Ba2UZrO6 (C2/m, #12) by r²SCAN+U => valence-band separation E_v1 − E_v2 within the VBM spin channel 0.35 eV
InCr5S8 (C2/m, #12) by r2SCAN => valence-band separation E_v1 − E_v2 within the VBM spin channel 0.19 eV
BaFeBP2O9 (P-1, #2) by r²SCAN+U => valence-band separation E_v1 − E_v2 within the VBM spin channel 0.00 eV
MnInBr2F (P4/mmm, #123) by r²SCAN+U+rVV10 => valence-band separation E_v1 − E_v2 within the VBM spin channel 0.33 eV
Sr2RhSnO6 (P21/c, #14) by r2SCAN => valence-band separation E_v1 − E_v2 within the VBM spin channel 0.00 eV
FeAsO2Cl (P21/m, #11) by r²SCAN+U => valence-band separation E_v1 − E_v2 within the VBM spin channel 0.36 eV
OsI2F2 (Cmmm, #65) by r²SCAN+rVV10 => valence-band separation E_v1 − E_v2 within the VBM spin channel 0.59 eV
KTlMnCl4 (P21/m, #11) by r²SCAN+U+rVV10 => valence-band separation E_v1 − E_v2 within the VBM spin channel 0.00 eV